Computed values

formula, space group, theory, remark, Ti3AlC–La3AlC mixing energy (Pm-3m endmembers as reference) [meV atom⁻¹]
lanthanum titanium aluminum carbide (La3Ti3Al2C2), "Fmmm, orthorhombic", SCAN, doubtful: the cell and its end members may not have kept one structure, 269.8